Calculated properties

Ga<sub>2</sub>Al<sub>2</sub>N<sub>3</sub>P (Pm, #6), substitutional O on the N site (site 3 of 3), 1 out of 12 / PBEsol (remark: doubtful: it includes the strain energy of another functional's geometry) / substitution energy -1.0 eV
VRuN (I-4m2), O substituting for N (next to 2 Ru and 4 V), 1 in 10 / r2SCAN / substitution energy -1.6 eV
β-trisilicon tetranitride (P6<sub>3</sub>/m, #176), substitutional Al on the Si site, 1 out of 12 / LDA / substitution energy 1.5 eV
WSSe, substitutional Cl on the S site in a sheet, 1 out of 12 / PBE (remark: doubtful: it includes the strain energy of another functional's geometry) / substitution energy 1.8 eV
Sc2O2Se (I4/mmm), Cl substituting for Se, 1 in 5 / AM05 (remark: doubtful: it includes the strain energy of another functional's geometry) / substitution energy -0.1 eV
SnSi<sub>2</sub>Ge<sub>3</sub> (P3m1, #156), substitutional Sb on the Ge site (next to 4 Si), 1 out of 12 / PBE / substitution energy 0.7 eV
γ-TiAl (P4/mmm), In substituting for Al, 1 in 16 / PBEsol / substitution energy 0.4 eV
WSeTe, substitutional Cl on the Se site in a sheet, 1 out of 12 / PBEsol (remark: doubtful) / substitution energy 1.0 eV
gallium(III) arsenide, substitutional Te on the As site, 1 out of 16 / PBEsol (remark: doubtful: it includes the strain energy of another functional's geometry) / substitution energy 0.9 eV
InGa<sub>2</sub>N<sub>3</sub> (indium gallium nitride) (P6<sub>3</sub>mc, #186), substitutional Sn on the Ga site (site 2 of 2), 1 out of 12 / LDA (remark: doubtful: it includes the strain energy of another functional's geometry) / substitution energy 2.0 eV
HfSnO<sub>4</sub> (hafnium tin oxide) (Cmmm, #65), substitutional In on the Hf site, -0.8% biaxial strain in the (010) plane ({110} in the parent tetragonal cell), 1/4 doping / MACE-MPA-0+D3(BJ) (machine-learned potential) / substitution energy 7.3 eV
Li2Ga2AlGe (P1), Cd substituting for Ga (site 3 of 4), 1 in 8 / PET-OMAD-S (machine-learned potential) / substitution energy 0.5 eV
MgZnSe<sub>2</sub> (magnesium zinc selenide) (R3m, #160), substitutional Ag on the Zn site, 1 out of 7 / SevenNet-0 (machine-learned potential) / substitution energy 1.4 eV
Sc<sub>2</sub>Ge<sub>2</sub>Te<sub>5</sub> (P-3m1, #164), substitutional P on the Te site (next to 3 Sc), 1 out of 20 / LDA (remark: doubtful: it includes the strain energy of another functional's geometry) / substitution energy 1.4 eV
InAlO<sub>3</sub> (indium aluminum oxide) (P6<sub>3</sub>/mmc, #194), substitutional Si on the Al site, 1 out of 6 / AM05 (remark: doubtful: it includes the strain energy of another functional's geometry) / substitution energy 2.4 eV
ZrCuSi<sub>2</sub> (zirconium copper silicide) (P4/nmm, #129), substitutional Ge on the Si site (8-fold site), 1 out of 16 / PBEsol / substitution energy 0.1 eV